{"compound": "regular O atom (as a self-trapping site) near the interface of amorphous Al2O3 on amorphous InGaZn4O7", "system": "5.6 Å into the amorphous InGaZn4O7 from interface 1, at a site bonded to 1 In + 2 Zn, Fermi level at the VBM of amorphous InGaZn4O7", "method": "HSE06", "remark": "one site in one model; not checked against measurements", "formation energy from the neutral site as built (charge +1) [eV]": -0.18, "formation energy from the neutral site as built (charge 0) [eV]": 0.00}
{"compound": "regular Si atom (as a self-trapping site) near the interface of La-doped HfO2/SiO2 on Si(001)", "system": "0.6 Å into the amorphous HfO2 from interface 2, the first interface of SiO2 with HfO2, at a site bonded to 4 O, Fermi level at the VBM of Si", "method": "r2SCAN", "remark": "one site in one model; not checked against measurements", "formation energy from the neutral site as built (charge 0) [eV]": 0.00}
{"compound": "regular O atom (as a self-trapping site) near the interface of amorphous Al2O3 on amorphous InGa3Zn2O8", "system": "5.8 Å into the amorphous InGa3Zn2O8 from interface 1, at a site bonded to 1 Ga + 2 In, Fermi level at the VBM of amorphous InGa3Zn2O8", "method": "r2SCAN", "remark": "one site in one model; not checked against measurements", "formation energy from the neutral site as built (charge 0) [eV]": 0.00}